When PuSe2 (P4/nmm, #129) is calculated with r²SCAN, the formation energy is -1.7 eV/atom. We ran r²SCAN on Ni4AgCo3 (P4/mmm, #123) (lattice parameters set to Co3CuNi4 values) and found that its mean distance to the nearest neighbour is 2.414 Å and its mean distance from the Ag site to its 12 nearest neighbours is 2.601 Å. When Ni2VTe6 (C2/m, #12) is calculated with vdW-DF2 (remark: doubtful: it includes the strain energy of another functional's geometry), the formation energy is 0.0 eV/atom. We ran HSE on TiRuPtCu (Pmmm) (at 6 GPa) and found that its theoretical band gap is 0.0 eV. When C4H8N2O2Se (P-1) (+1% biaxial strain in the (010) plane) is calculated with rVV10 (remark: doubtful), the hole mass (harmonic mean over directions) is 3.798 m_e. We ran HSEsol on AlCoRuZr (F-43m, #216) (lattice parameters set to ZrRuCoGa values) (remark: doubtful) and found that its theoretical smallest direct gap is 0.667 eV. When AlTiTaO6 (P42nm) is calculated with MACE-MPA-0 (machine-learned potential), the volume is 11 Å³/atom. We ran r²SCAN on Sn2Ag6Cu (P-62m, #189) (remark: doubtful: the k-mesh, or the interpolation on it, may be too coarse) and found that its density of states within about 0.2 eV of the Fermi level is 0.226 states/eV per atom. We ran GGA-PBEsol on IrRuNb2O8 (Imm2, #44) and found that its formation energy is -1.9 eV/atom. When ordered MoReS3.5Se0.5 (P3m1, #156) (at 1 GPa) is calculated with LDA, the density of states within about 0.4 eV of the Fermi level is 0.489 states/eV per atom. When AuAgK2Rb2P2 (Pm, #6) ((010) plane strained biaxially by +1.5%, remaining dimensions unchanged) is calculated with M06, the theoretical band gap is 2.4 eV. When LiAu8 (I4/mmm, #139) is calculated with r²SCAN, the bulk modulus is 136 GPa. When Ga2PbZnBa (Imm2, #44) is calculated with r²SCAN, the elastic Debye temperature is 203.6 K. When MnNaAsO4 (I-4, #82) is calculated with MVS, the theoretical band gap is 2.2 eV. When InScCu2O4 (R-3m, #166) is calculated with HSE, the theoretical smallest direct gap is 2.844 eV, the shear modulus (Hill average) is 45.54 GPa, the Young's modulus (Hill average) is 123.5 GPa, the elastic constant C11 is 209.5 GPa, the elastic constant C12 is 75.61 GPa and the elastic constant C13 is 100.1 GPa. We ran HSE on C10H10FeN4O10 (P-1, #2) (at 3 GPa) and found that its net magnetic moment is 0.1 μB/atom. We ran optB88-vdW on SnGe11 (C222, #21) and found that its density of states within about 0.4 eV of the Fermi level is 0.051 states/eV per atom. We ran HSE on Pt5Cr3 (P4/mmm, #123) and found that its volume is 15 Å³/atom. We ran HSE on GaCdSc (P-6m2, #187) and found that its theoretical band gap is 0.0 eV. When Fe4IrGa5 (P4/mmm) is calculated with GGA-PBEsol, the formation energy is -0.2 eV/atom. When MnZnY2O6 (C2/m, #12) (ferromagnetic order) is calculated with GGA-PBEsol (remark: doubtful), the mean electron effective mass is 1.55 m_e. When MgTlSbBr6 (P312, #149) is calculated with HSE, the volume is 36 Å³/atom. When PtW2Ta (Fm-3m, #225) is calculated with PET-OMat-S (machine-learned potential) (remark: without LO-TO splitting), the highest zone-center phonon frequency is 171 cm-1. We ran LDA+SOC on Zr3Au2In (P4/mmm) (+2% uniaxial strain along [001]) and found that its theoretical band gap is 0.0 eV.